Calculated properties

TiTaVO6 (P42nm)
functional: r²SCAN+U
rms displacement at 298 K (O, c): 0.074 Å
rms displacement at 298 K (O, perpendicular to c): 0.078 Å